Task: estimate the r2SCAN result for L12 Cu3Au in #221.
Answer: total magnetic moment per atom 0.00 μ_B/atom